r2SCAN and r2SCAN+rVV10 predicts that CuInSiSe4 [I-4] (remark: signs depend on the cell's orientation) has an electronic part of the linear electro-optic coefficient r51 of -3.47 pm/V, an electronic part of the linear electro-optic coefficient r41 of -1.83 pm/V, an electronic part of the linear electro-optic coefficient r13 of -3.42 pm/V and an electronic part of the linear electro-optic coefficient r63 of -1.81 pm/V.
r2SCAN+U and HSE06 predicts that Fe10O11 [#2] has a high-frequency dielectric constant ε_∞ of 6.03, an ε_ion of 13.6, an index of refraction of 2.46, an optical birefringence of 0.373, a reflectance in the transparent region below the gap of 0.177 and an electronic polarizability of 32.4 Å³ per formula unit.